rev-vdW-DF2//r2SCAN+rVV10 gives the etch step (*Si)SiF3 + HF(g) → *SiH + SiF4(g) (HF breaking the last Si-Si back bond; once the site has reacted with 2 HF) on (110)-oriented silicon in which every top surface atom carries one H atom (in-plane cell area of 1.25 nm²) (remark: r2SCAN+rVV10 missed its lab check on barriers; may include the relief of strain in an etched pit) an activation energy of the reverse reaction starting from the adsorbed products of 4.02 eV.

DFT-r2SCAN predicts that Si dangling bond back-bonded to two Si and one O near the HfO2/Si(001) interface (0.4 Å into the Si from interface 1, the upper (001) face of Si against HfO2, total charge +1, reaction: Si-H + H on an anion → bare Si + H2) (remark: one path at one site in one model; the end was held apart, and is no minimum; a doubtful saddle; no saddle lies above both ends; more than one step, with one saddle converged; the same calculation in HSE06 missed its lab check) has a back-reaction barrier, E_b,rev of 0.00 eV.

r2SCAN+rVV10 gives O vacancy in the vicinity of the a-InGaZn4O7/a-HfO2 interface (0.6 Å into the amorphous InGaZn4O7 from interface 1, total charge 0, reaction: the O vacancy + H2 → 2 H on its cations) (remark: one path at one site in one model; the H2 is bound to the site; the products have a lower arrangement; not checked against measurements) a back-reaction barrier, E_b,rev of 1.35 eV.

r2SCAN+rVV10 gives the reaction GeH4(g) → GeH3* + H* (dissociative adsorption) at two neighbouring atoms of a step's edge (bare Si and bare Si) on H-covered 4H-SiC(000-1) with bilayer steps, apart from the reacting sites (surface supercell of 2.62 nm²) (remark: this method missed its lab check on barriers; a barrierless path may exist; a spin crossing wasn't calculated; its electronic state is in doubt) a reverse barrier height E_b,rev of 2.91 eV.

ωB97M-V//r2SCAN+rVV10 predicts that the etch step *La + *OH + HBr(g) → *La-Br + H2O(g) (HBr turning OH into H2O) on hydroxylated hexagonal La2O3(0001), with 10.0 OH per nm² (cell area 1.20 nm²) (remark: not checked against measurements; a higher saddle may lie on the way; a lower path may exist; the saddle covers only a later part of the step; the saddle covers only part of the step; the saddle may be that of another motion; the surface has many forms, and lower ones may exist; the surface is metastable, as it has a lower form) has an activation energy of the reverse reaction, measured from the adsorbed products of 0.21 eV.

r2SCAN+rVV10 gives the ligand transfer O* + Hhfac → O-H* + hfac*, which hands hfac to a top Al atom (originally bonded to 3 O) on adsorbate-free α-Al2O3(0001) (cell area 1.37 nm²) (remark: not checked against measurements; a barrierless path may exist; a higher saddle may lie on the way; a lower path may exist; the saddle covers only a later part of the step; the saddle covers only part of the step; the saddle may be that of another motion) a transition-state energy relative to the final state, E_TS − E_FS of 0.06 eV.

ωB97M-V//r2SCAN+rVV10 with a CCSD(T) cluster correction gives the etch step (*O)SiF3 + HF(g) → *OH + SiF4(g) (HF breaking the last Si-O back bond, with a neighbouring group of the surface as the proton's relay; once the site has reacted with 1 HF) on amorphous SiO2 with 4.1 OH per nm² (at a site where one Si atom starts bonded to F at 1.56, F at 1.57, F at 1.57, O at 1.59 Å, 1.45 nm² cell) (remark: r2SCAN+rVV10 missed its lab check on barriers; a higher saddle may lie on the way; a lower path may exist; one patch of a glass that a learned potential made; one site of one small amorphous model; the saddle covers only a later part of the step; the saddle covers only part of the step; the surface is metastable, as it has a lower form) an activation energy of the reverse reaction, measured from the adsorbed products of 2.23 eV.

HSE06-D3(BJ)//r2SCAN+rVV10 gives the etch step *Al + *NH2 + HCl(g) → *Al-Cl + NH3(g) (HCl turning NH2 into NH3) on AlN(0001), with NH2 on three in four of the top Al atoms and NH3 on the rest (1.00 nm² cell) (remark: not checked against measurements; a higher saddle may lie on the way; a lower path may exist; the polar slab has an unscreened field; the saddle covers only a later part of the step; the saddle covers only part of the step; the saddle may be that of another motion) an activation energy of the reverse reaction starting from the adsorbed products of 1.39 eV.

DFT-r2SCAN predicts that a regular Si-O bond near the interface of HfO2/SiO2 on Si0.75Ge0.25(001) strained to Si (0.5 Å into the amorphous SiO2 from interface 1, the upper (001) face of Si0.75Ge0.25 against SiO2, total charge 0, reaction: Si-O + NH3 → Si-NH2 + H-O) (remark: one path at one site in one model; the products have a lower arrangement; not checked against measurements) has a back-reaction barrier, E_b,rev of 0.43 eV and a reaction energy (negative = exothermic) of 2.70 eV.

r2SCAN+rVV10 gives a trivalent carbon defect bonded to three silicon atoms near the interface of SiO2 on the polar faces of 4H-SiC (0.8 Å into the 4H-SiC from interface 2, the C face, (000-1), of 4H-SiC against SiO2, total charge 0, reaction: C• + H2 → C-H + H) (remark: one path at one site in one model; the products have a lower arrangement; the same calculation in HSE06 missed its lab check) a back-reaction barrier, E_b,rev of 0.11 eV and a reaction energy (negative = exothermic) of 0.04 eV.

HISS predicts that a Si dangling bond (backed by three Si, a centre of the Pb family) near the interface of (110) silicon with a SiO2 overlayer (0.7 Å into the Si from interface 2, total charge 0, reaction: Si• + HF → Si-F + H) (remark: one path at one site in one model; the released atom ends up bonded, not free; an end point may not be fully relaxed; more than one step, with one saddle converged; not checked against measurements) has a back-reaction barrier, E_b,rev of 1.13 eV.

r2SCAN+rVV10 gives the reaction BH* → B* + H* (decomposition of an adsorbed fragment; the group's H moves to a surface Ge atom that is three or more bonds from its site) bridging neighbouring atoms of two dimers in one row (Ge and Ge) on otherwise unpassivated Si(001)-(2×1) with Ge in the topmost layer (surface supercell of 2.36 nm²) (remark: this method missed its lab check on barriers; a lower path may exist; a spin crossing wasn't calculated; a state with two lone dangling bonds may have a lower, spin-polarized form; its electronic state is in doubt; the reference surface relaxed to a lower form; the surface rearranged as it relaxed) a reverse barrier height E_b,rev of 1.39 eV.